Formula, System, Method, Remark, Average magnitude of the ¹¹⁵In quadrupole coupling constant C_Q over all In atoms [MHz], ¹¹⁵In QCC C_Q (mean magnitude over the 14 atoms with an oxygen coordination number of 5) [MHz], ¹¹⁵In QCC C_Q (mean magnitude over the 9 atoms with an oxygen coordination number of 6) [MHz]
amorphous InGaZnO4 quenched at 3 K/ps, "24 In atoms, quenched structure 5, no defects", r2SCAN with semicore states, "such values missed their lab check, which had only other elements; a learned potential made the glass", 227, 243, 195